DFT results

Formula  Symmetry  Theory  Computed band gap [eV]
SrMgPd$_2$Zn  #119  LDA  0.00